First-principles data

PBEsol at r²SCAN's lattice predicts that silicon incorporated on the boron sublattice next to oxygen incorporated on the nitrogen sublattice in boron nitride (BN) (F-43m, cubic) (Cs-symmetric defect, net charge 0) has a mean distance from O to 2 B neighbours (for the defect's O) of 1.436 Å and a bond length Si-O (at the defect) of 1.693 Å.